First-principles data

## CaIrF6 [R-3]
r2SCAN shifted to the HSE06 gap results
ordinary-ray index of refraction at a wavelength of 589 nm: 1.66
nc(589 nm): 1.82

## Rb2AgBrCl6 [I4/mmm]
r2SCAN+rVV10 shifted to the HSE06 gap results
ordinary-ray index of refraction at a wavelength of 589 nm: 1.97
nc(589 nm): 2.20

## As2O5 [P41212]
r2SCAN shifted to the HSE06 gap results
ordinary-ray index of refraction at a wavelength of 589 nm: 1.84
nc(589 nm): 1.82

## C26H34Cl4NOPPd [P1]
r2SCAN+rVV10 shifted to the HSE06 gap results
589 nm refractive index along an indicatrix axis inclined at 41° to a: 1.73
RI at 589 nm (22° from the c axis): 1.84
n(589 nm) at 39° from the b axis: 1.90

## NaCaF3 [Pnma]
r2SCAN shifted to the HSE06 gap results
refractive index n along [100] at λ = 589 nm: 1.40
nb(589 nm): 1.39
nc(589 nm): 1.40

## K2Nd(NO3)5·2H2O [Fdd2]
r2SCAN shifted to the HSE06 gap results
refractive index n along [100] at λ = 589 nm: 1.66
nb(589 nm): 1.57
nc(589 nm): 1.61

## ZnB9N [R-3m]
r2SCAN shifted to the HSE06 gap results
ordinary-ray index of refraction at a wavelength of 589 nm: 3.01
nc(589 nm): 3.27

## C7H12AgN5S3 [P-1]
r2SCAN+rVV10 shifted to the HSE06 gap results
589 nm refractive index along an indicatrix axis inclined at 30° to a: 1.84
RI at 589 nm (33° from the c axis): 1.98
n(589 nm) at 36° from the b axis: 2.03

## Li2U4W4O25 [C2/c]
r2SCAN shifted to the HSE06 gap + spin-orbit coupling results
RI at 589 nm (8° from the c axis): 2.06
refractive index nearly perpendicular to (100) at a wavelength of 589 nm: 2.09
nb(589 nm): 2.14

## KHo(SO4)2·H2O [P21/c]
r2SCAN shifted to the HSE06 gap results
nb(589 nm): 1.60
589 nm refractive index along an indicatrix axis inclined at 41° to a: 1.61
RI at 589 nm (11° from the c axis): 1.62
experimental value: refractive index 1.6 (single crystal, at 488 nm, greatest principal value, 298 K)

## K2AgSb [Cmcm]
r2SCAN+rVV10 shifted to the HSE06 gap results
refractive index n along [100] at λ = 589 nm: 2.87
nb(589 nm): 3.76
nc(589 nm): 3.64

## Sr2FeCrAsO3 [P4/nmm]
r2SCAN shifted to the HSE06 gap results
ordinary-ray index of refraction at a wavelength of 589 nm: 3.57
nc(589 nm): 2.91

## CrI2·2H2O [C2/m]
r2SCAN+U+rVV10 shifted to the HSE06 gap results
nb(589 nm): 1.84
RI at 589 nm (17° from the c axis): 2.03
589 nm refractive index along an indicatrix axis inclined at 23° to a: 2.06

## SrAu2SiTe4 [I222]
r2SCAN+rVV10 shifted to the HSE06 gap results
refractive index n along [100] at λ = 589 nm: 4.08
nb(589 nm): 3.27
nc(589 nm): 3.62

## Ag2BiZnF8 [P2/m]
r2SCAN shifted to the HSE06 gap results
nb(589 nm): 1.26
589 nm refractive index along an indicatrix axis inclined at 14° to a: 1.69
RI at 589 nm (21° from the c axis): 1.90

## Na3Sc2(BO3)3 [R-3c]
r2SCAN shifted to the HSE06 gap results
ordinary-ray index of refraction at a wavelength of 589 nm: 1.66
nc(589 nm): 1.63